{"formula": "amorphous Sb₄₀S₃₀Se₃₀", "xc": "r2SCAN with HSE06's shift", "remark": "a learned potential made the glass", "optical constant n at 1550 nm": 3.038}
{"formula": "amorphous In₁₀Ge₂₃Te₆₇ (at.%)", "xc": "r2SCAN with HSE06's shift", "remark": "a learned potential made the glass", "optical constant n at 1550 nm": 4.480}
{"formula": "amorphous S₅₀Ge₂₀Sb₂₀Se₁₀", "xc": "r2SCAN with HSE06's shift", "remark": "a learned potential made the glass", "optical constant n at 1550 nm": 2.596}
{"formula": "amorphous Ge₂₄As₄₆Se₃₀ (at.%)", "xc": "r2SCAN with HSE06's shift", "remark": "a learned potential made the glass", "optical constant n at 1550 nm": 3.449}
{"formula": "amorphous Ge40S45Te10Se5", "xc": "r2SCAN with HSE06's shift", "remark": "a learned potential made the glass", "optical constant n at 1550 nm": 2.716}
{"formula": "amorphous Ge₅₀Te₂₇S₂₃ (at.%)", "xc": "r2SCAN with HSE06's shift", "remark": "a learned potential made the glass", "optical constant n at 1550 nm": 4.126}
{"formula": "amorphous Ge₄₃Si₁₅Sb₇S₃₅ (at.%)", "xc": "r2SCAN with HSE06's shift", "remark": "a learned potential made the glass", "optical constant n at 1550 nm": 3.441}
{"formula": "amorphous Ge₁₄As₂₀Se₆₆ (at.%)", "xc": "r2SCAN with HSE06's shift", "remark": "a learned potential made the glass", "optical constant n at 1550 nm": 2.613}